Calculated properties

Within r2SCAN+rVV10 with HSE06 band edges, a Se vacancy defect (VSe) in MgHg$_{4}$Se$_{5}$ [I-4m2] (2c site (0, 0.5, 0.25), most favorable growth conditions for this defect) is found to have a defect formation energy at mid-gap of 0.24 eV.
Pr substituting for Cd (PrCd) in Cu$_{2}$CdSiSeS$_{3}$ [Cm] (in the growth regime where the defect forms most readily) was studied in r2SCAN with HSE06 band edges, where its defect formation energy at mid-gap equals 1.26 eV.
Within r2SCAN with HSE06 band edges, F substituting for S (FS) in IrSbS [Pbca] (in the growth regime where the defect forms most readily) (remark: further charges may be stable) is found to have a defect formation energy at mid-gap of 1.70 eV.
Within r2SCAN with HSE06 band edges, Al substituting for Mg (AlMg) in BaMg$_{3}$(CO$_{3}$)$_{4}$ [R32] (in the growth regime where the defect forms most readily) (remark: further charges may be stable) is found to have a defect formation energy at mid-gap of 1.26 eV.
F substituting for O (FO) in KAu(IO$_{3}$)$_{4}$ [C2] (4c site (0.03, 0.43, 0.2), in equilibrium with the host's decomposition products) was studied in r2SCAN with HSE06 band edges (remark: further charges may be stable), where its defect formation energy at mid-gap equals 0.35 eV.
Within r2SCAN with HSE06 band edges, Sm substituting for Sr (SmSr) in monazite-type strontium selenate (chemical potentials set by the host's decomposition products) is found to have a defect formation energy at mid-gap of 0.45 eV.
Within r2SCAN with HSE06 band edges, Zn vacancy in CuZn2GaS4 [I-42m] (in the growth that favours it most) (remark: further charges may be stable) is found to have a defect formation energy at mid-gap of 0.46 eV.
Ge on Dy's site in Dy3CuGeSe7 [P63] (in the growth that favours it most) was studied in r2SCAN with HSE06 band edges (remark: further charges may be stable), where its defect formation energy at mid-gap equals 0.63 eV.
Interstitial Y in Y2(CN2)3 [R-3c] (in equilibrium with the phases into which the crystal would decompose) was studied in r2SCAN with HSE06 band edges, where its defect formation energy at mid-gap equals 1.45 eV.
Ti on the Sm site (TiSm) in Sm$_{2}$Ti$_{2}$O$_{5}$S$_{2}$ [I4/mmm] (in the growth regime where the defect forms most readily) was studied in r2SCAN with HSE06 band edges (remark: further charges may be stable), where its defect formation energy at mid-gap equals 0.76 eV.
Tl vacancy in TlAlSiO4 [Pnma] (in the growth that favours it most) was studied in r2SCAN with HSE06 band edges (remark: further charges may be stable), where its defect formation energy at mid-gap equals 0.81 eV.
H in an interstitial position (H$_{i}$) in ZnGaAsS [R3m] (in the growth regime where the defect forms most readily) was studied in r2SCAN with HSE06 band edges, where its defect formation energy at mid-gap equals 2.04 eV.
A K vacancy defect (VK) in K$_{3}$ErSi$_{3}$O$_{8}$(OH)$_{2}$ [Pnma] (Wyckoff position 8d at (0.14, 0.02, 0.41), chemical potential limit that minimizes the defect formation energy) was studied in r2SCAN with HSE06 band edges (remark: further charges may be stable), where its defect formation energy at mid-gap equals 0.01 eV.
Eu on Zn's site in Zn2SnO4 [Cmmm] (in the growth that favours it most) was studied in r2SCAN with HSE06 band edges (remark: further charges may be stable), where its defect formation energy at mid-gap equals 0.10 eV.
A Te vacancy defect (VTe) in Ag$_{2}$CdSnTe$_{2}$Se$_{2}$ [Fmm2] (in the growth regime where the defect forms most readily) was studied in r2SCAN+rVV10 with HSE06 band edges (remark: further charges may be stable), where its defect formation energy at mid-gap equals 1.43 eV.
Mg on the Al site (MgAl) in magnesium thioaluminate [R-3m] (in the growth regime where the defect forms most readily) was studied in r2SCAN+rVV10 with HSE06 band edges (remark: further charges may be stable), where its defect formation energy at mid-gap equals -0.22 eV.
Within r2SCAN+rVV10 with HSE06 band edges, F on S's site in 2H-MoSeS [P63mc] (in the growth that favours it most) is found to have a defect formation energy at mid-gap of 1.47 eV.
F on the O site (FO) in Rb$_{2}$Bi$_{2}$(SeO$_{3}$)$_{3}$F$_{2}$ [Cm] (2a site, fractional coordinates 0.94, 0, 0.42, growth limit where the defect forms most readily) was studied in r2SCAN with HSE06 band edges (remark: further charges may be stable), where its defect formation energy at mid-gap equals 0.98 eV.
Within r2SCAN with HSE06 band edges, O substituting for As (OAs) in GaAl$_{3}$As$_{4}$ [P-43m] (in the growth regime where the defect forms most readily) is found to have a defect formation energy at mid-gap of 2.61 eV.
Within r2SCAN with HSE06 band edges, Li substituting for Mg (LiMg) in Mg$_{2}$ZnN$_{2}$ [I4/mmm] (chemical potentials set by the host's decomposition products) is found to have a defect formation energy at mid-gap of 1.43 eV.
O substituting for Se (OSe) in RhPSe [P2$_{1}$3] (in the growth regime where the defect forms most readily) was studied in r2SCAN with HSE06 band edges, where its defect formation energy at mid-gap equals 1.61 eV.
Within r2SCAN+rVV10 with HSE06 band edges, Ag on the Cd site (AgCd) in AgCd$_{2}$InSe$_{4}$ [I-42m] (in the growth regime where the defect forms most readily) is found to have a defect formation energy at mid-gap of 0.51 eV.
Interstitial O (O$_{i}$) in Ba$_{2}$SrO$_{3}$ [Immm] (in the growth regime where the defect forms most readily) was studied in r2SCAN with HSE06 band edges (remark: further charges may be stable), where its defect formation energy at mid-gap equals 0.75 eV.
Si substituting for P (SiP) in K$_{3}$AlP$_{2}$ [P-1] (2i site, fractional coordinates 0.5, 0.83, 0.32, growth regime where this defect forms most readily) was studied in r2SCAN+rVV10 with HSE06 band edges (remark: further charges may be stable), where its defect formation energy at mid-gap equals 0.86 eV.
Interstitial O (O$_{i}$) in La$_{3}$InO$_{6}$ [Cmc2$_{1}$] (in the growth regime where the defect forms most readily) was studied in r2SCAN with HSE06 band edges, where its defect formation energy at mid-gap equals 1.69 eV.
Si substituting for B (SiB) in CuBO$_{2}$ [I-42d] (in the growth regime where the defect forms most readily) was studied in r2SCAN with HSE06 band edges (remark: further charges may be stable), where its defect formation energy at mid-gap equals 1.73 eV.
Within r2SCAN with HSE06 band edges, Zn vacancy in CuZn2AlS4 [I-42m] (in the growth that favours it most) (remark: further charges may be stable) is found to have a defect formation energy at mid-gap of 0.38 eV.
N substituting for Se (NSe) in CsGaSe$_{3}$ [P2$_{1}$/c] (4e site at (0.05, 0.68, 0.86), most favorable growth conditions for the defect) was studied in r2SCAN+rVV10 with HSE06 band edges, where its defect formation energy at mid-gap equals 3.45 eV.
Tm on Cu's site in Cu2HfTe2S [C2/m] (site 4i at 0.05 0 0.14, in the growth that favours it most) was studied in r2SCAN with HSE06 band edges, where its defect formation energy at mid-gap equals 2.20 eV.
H in an interstitial position (H$_{i}$) in La$_{2}$NBr$_{2}$F [Ibam] (in the growth regime where the defect forms most readily) was studied in r2SCAN with HSE06 band edges, where its defect formation energy at mid-gap equals 0.73 eV.
Within r2SCAN with HSE06 band edges, an O vacancy defect (VO) in RbTmP$_{4}$O$_{12}$ [P2$_{1}$/c] (4e site at (0.16, 0.71, 0.1), most favorable growth conditions for the defect) is found to have a defect formation energy at mid-gap of 1.21 eV.
Vanadium substituting for Ge in alpha-germanium telluride [R3m] (in the growth regime where the defect forms most readily) was studied in r2SCAN+rVV10 with HSE06 band edges, where its defect formation energy at mid-gap equals 0.77 eV.